When cementite (iron carbide) (Pnma) is calculated with r²SCAN, the work of adhesion to MgO(001) by r2SCAN is 1.00 J/m², the energy of the interface with MgO(001) by r2SCAN is 2.40 J/m² and the wetting ratio with MgO(001) by r2SCAN is 0.22.
When orthorhombic Ti2Sn3 (Cmce) is calculated with r²SCAN, the work of adhesion to MgO(001) by r2SCAN is 0.48 J/m² and the wetting ratio with MgO(001) by r2SCAN is 0.20.
We ran r²SCAN on tetragonal Th3Ge2 (P4/mbm) (partner: MgO(001), face: (1 0 0)) and found that its work of adhesion to MgO(001) by r2SCAN is 0.54 J/m².
We ran r²SCAN on Chevrel-phase Mo3Te4 and found that its work of adhesion to MgO(001) by r2SCAN is 0.09 J/m², its energy of the interface with MgO(001) by r2SCAN is 1.28 J/m² and its wetting ratio with MgO(001) by r2SCAN is 0.16.